DFT results

formula & space group & system & theory & remark & highest zone-center phonon [cm-1] \\
\hline
Mg$_{3}$ZnSeTe$_{3}$ & R3m & - & PET-OMAD-S (machine-learned potential) & without LO-TO splitting & 298 \\
Ga2AlAs3 & I-4m2 & +2% biaxial strain in the (001) plane & GGA-PBEsol & without LO-TO splitting & 360 \\